{"compound": "Cd2AlAsS2", "space_group": "R3m, rhombohedral", "method": "r2SCAN+rVV10", "formation energy [eV per atom]": -0.53}
{"compound": "Y2Pt2Te5 (yttrium platinum telluride)", "space_group": "R-3, rhombohedral", "method": "r2SCAN+rVV10", "formation energy [eV per atom]": -1.02}
{"compound": "Zn3PtO5 (zinc platinum oxide)", "space_group": "Pmn21, orthorhombic", "method": "r2SCAN+rVV10", "formation energy [eV per atom]": -1.35}
{"compound": "GeSi2Te5", "space_group": "P-1, triclinic", "method": "r2SCAN+rVV10", "formation energy [eV per atom]": -0.04}
{"compound": "Sr2MgMn2P2O2", "space_group": "P-3m1, trigonal", "method": "DFT-r2SCAN", "formation energy [eV per atom]": -1.56}
{"compound": "Al2HfN3", "space_group": "P42/mmc", "method": "DFT-r2SCAN", "formation energy [eV per atom]": -1.45}
{"compound": "TaPtTe3", "space_group": "P21/m", "method": "r2SCAN+rVV10", "formation energy [eV per atom]": -0.42}
{"compound": "LiMnMoO4F", "space_group": "C2/c, monoclinic", "method": "DFT-r2SCAN", "formation energy [eV per atom]": -2.37}
{"compound": "Cu2ZrGeO6", "space_group": "P1, triclinic", "method": "DFT-r2SCAN", "formation energy [eV per atom]": -1.84}
{"compound": "La2FeRh4B4", "space_group": "Fmmm", "method": "DFT-PBEsol", "formation energy [eV per atom]": -0.64}
{"compound": "Mg5Be7As8", "space_group": "P21/m", "method": "r2SCAN+rVV10", "formation energy [eV per atom]": -0.47}
{"compound": "titanium(IV) nitride", "space_group": "Cmcm, orthorhombic", "method": "DFT-r2SCAN", "formation energy [eV per atom]": -1.59}
{"compound": "PbCu6O8 (lead copper oxide)", "space_group": "Fm-3m, cubic", "method": "r2SCAN+U", "formation energy [eV per atom]": -0.84}
{"compound": "TiIn2Ge", "space_group": "P4/nmm", "method": "DFT-r2SCAN", "formation energy [eV per atom]": -0.17}
{"compound": "Cr5O12", "space_group": "R-3", "method": "r2SCAN+U", "formation energy [eV per atom]": -1.84, "lab value": "Cr5O12 (Pbcn): formation enthalpy = -2888.9 kJ/mol (298 K)"}
{"compound": "BaLaO2 (barium lanthanum oxide)", "space_group": "P63/mmc, hexagonal", "method": "DFT-r2SCAN", "formation energy [eV per atom]": -2.91}